Formula	Case	Functional	Remark	Eth (thermochemical, 0 K) [eV]
gas-phase ion-pair formation e⁻ + HfMe3 → HfMe2⁺ + CH3⁻ + e⁻	-	r2SCAN-D4//ωB97X-D3(BJ)	not checked against measurements	9.47
HfI2 + I⁻ channel of DEA to gaseous HfI3	-	ωB97M-V//ωB97X-D3(BJ)	not checked against measurements; spin-contaminated	0.54
the gas-phase dissociative electron attachment e⁻ + VCl → V + Cl⁻	-	CCSD(T)//ωB97X-D3(BJ)	not checked against measurements; a ground state's spin is unsure	0.62
O-loss channel forming IrOCl⁻ in DEA to gaseous IrO2Cl	-	PBE0-D3(BJ)//ωB97X-D3(BJ)	not checked against measurements; a ground state's spin is unsure	2.11
the gas-phase dissociative electron attachment e⁻ + BF2(OH) → BF(OH) + F⁻	-	CCSD(T)//ωB97X-D3(BJ)	not checked against measurements	3.92
IrO3 + O⁻ channel of DEA to gaseous IrO4	-	PBE0-D3(BJ)//ωB97X-D3(BJ)	not checked against measurements; the double hybrid and the other functionals disagree	0.97
gas-phase ion-pair formation e⁻ + Te(SiMe3)2 → Te(SiMe3)⁻ + SiMe3⁺ + e⁻	-	ωB97M-V//ωB97X-D3(BJ)	not checked against measurements	6.90
gas-phase electron-impact dissociative ionization AsH2(SiH3) + e⁻ → H⁺ + AsH(SiH3) + 2e⁻	-	ωB97M-V//ωB97X-D3(BJ)	not checked against measurements	16.53
gas-phase DEA channel AgCl(PH3) + e⁻ → Ag(PH3)⁻ (as loosely bound fragments) + Cl	-	PBE0-D3(BJ)//ωB97X-D3(BJ)	not checked against measurements	3.16
gas-phase dissociative electron attachment e⁻ + Sn(acac) → Sn⁻ + acac	acac: acetylacetonato	r2SCAN-D4//ωB97X-D3(BJ)	not checked against measurements	2.26
gas-phase ion-pair process e⁻ + SbO2(OH) → SbO2⁺ + OH⁻ + e⁻	-	PBE0-D3(BJ)//ωB97X-D3(BJ)	not checked against measurements; a ground state's spin is unsure	11.07
gas-phase dissociative ionization e⁻ + AlMe2(OH2) → AlMe(OH2) + CH3⁺ + 2 e⁻	-	PBE0-D3(BJ)//ωB97X-D3(BJ)	not checked against measurements	12.18
the gas-phase dissociative electron attachment e⁻ + SFCl → SF + Cl⁻	-	ωB97M-V//ωB97X-D3(BJ)	not checked against measurements	-0.73
gas-phase electron-impact dissociative ionization GeH3(NiPr2) + e⁻ → H⁺ + GeH2(NiPr2) + 2e⁻	-	ωB97M-V//ωB97X-D3(BJ)	not checked against measurements	16.76
the gas-phase dissociative ionization e⁻ + AsOCl → AsCl + O⁺ + 2 e⁻	-	CCSD(T)//ωB97X-D3(BJ)	not checked against measurements	18.74
the gas-phase dissociative electron attachment e⁻ + Pt(C2H4)(CO)3 → Pt(C2H4)(CO)2⁻ + CO	-	PBE0-D3(BJ)//ωB97X-D3(BJ)	not checked against measurements	-0.23
gas-phase ion-pair dissociation e⁻ + MoBr4 → MoBr3⁺ + Br⁻ + e⁻	-	ωB97M-V//ωB97X-D3(BJ)	not checked against measurements	8.25
the gas-phase dissociative electron attachment e⁻ + SnH2Br2 → SnH2Br⁻ + Br	-	ωB97M-V//ωB97X-D3(BJ)	not checked against measurements	0.64
the gas-phase dissociative electron attachment e⁻ + C2F3Cl → C2F3⁻ + Cl	parent molecule: chlorotrifluoroethylene	ωB97M-V//ωB97X-D3(BJ)	not checked against measurements	1.80
gas-phase dissociative electron attachment e⁻ + SnMe3(OSiMe3) → SnMe3 + OSiMe3⁻	-	r2SCAN-D4//ωB97X-D3(BJ)	not checked against measurements	1.33
gas-phase ion-pair dissociation e⁻ + ReO3Cl → ReO3⁺ + Cl⁻ + e⁻	-	ωB97M-V//ωB97X-D3(BJ)	not checked against measurements	11.25
gas-phase ion-pair formation e⁻ + SiF3(OEt) → SiF2(OEt)⁺ + F⁻ + e⁻	-	r2SCAN-D4//ωB97X-D3(BJ)	not checked against measurements	11.39
gas-phase dissociative electron attachment e⁻ + NiH(dmap) → Ni(dmap)⁻ + H	dmap: 1-dimethylamino-2-propoxo	ωB97M-V//ωB97X-D3(BJ)	not checked against measurements; a ground state's spin is unsure	2.57
process e⁻ + Sc(SH)3 → Sc(SH)2⁻ + SH (DEA, gas phase)	-	ωB97M-V//ωB97X-D3(BJ)	not checked against measurements	2.41
the gas-phase dissociative ionization e⁻ + PH(OH) → P(OH)⁺ + H + 2 e⁻	-	B2GP-PLYP-D3(BJ)//ωB97X-D3(BJ)	not checked against measurements	11.43
ion-pair production in the gas phase (e + MoBr2(CO)4 → CO⁺ + MoBr2(CO)3⁻ + e)	-	PBE0-D3(BJ)//ωB97X-D3(BJ)	not checked against measurements	11.82
O-loss channel forming IrO(OH)2⁻ in DEA to gaseous IrO2(OH)2	-	B2GP-PLYP-D3(BJ)//ωB97X-D3(BJ)	not checked against measurements; a ground state's spin is unsure	1.54
gas-phase DEA reaction e⁻ + AgBr → Ag + Br⁻	-	PBE0-D3(BJ)//ωB97X-D3(BJ)	not checked against measurements	-0.51
CF2CFO⁺ + CF3 + 2e⁻ channel in electron ionization of gas-phase C2F5COF	parent molecule: pentafluoropropionyl fluoride	PBE0-D3(BJ)//ωB97X-D3(BJ)	-	12.98
gas-phase ion-pair formation e⁻ + MoCl5(SMe2) → MoCl5⁻ + Me2S⁺ + e⁻	-	PBE0-D3(BJ)//ωB97X-D3(BJ)	not checked against measurements	5.25
the gas-phase dissociative electron attachment e⁻ + Rh(dmae)2 → Rh(dmae)⁻ + dmae	dmae: 2-dimethylaminoethoxo	r2SCAN-D4//ωB97X-D3(BJ)	not checked against measurements; a ground state's spin is unsure	4.21
TaF4 + F⁻ channel of DEA to gaseous TaF5	-	PBE0-D3(BJ)//ωB97X-D3(BJ)	not checked against measurements	2.66